{"formula": "CsCuMoSe4", "sg": "No. 82", "xc": "r²SCAN+rVV10", "average volume per atom [A^3/atom]": 28.4}
{"formula": "SrZnGa", "sg": "No. 194", "xc": "DFT (r2SCAN)", "average volume per atom [A^3/atom]": 24.9}
{"formula": "NaAu5", "sg": "No. 191", "xc": "DFT (r2SCAN)", "average volume per atom [A^3/atom]": 20.5}
{"formula": "Rh8Pd4Te5", "sg": "No. 87", "xc": "DFT (r2SCAN)", "average volume per atom [A^3/atom]": 16.9}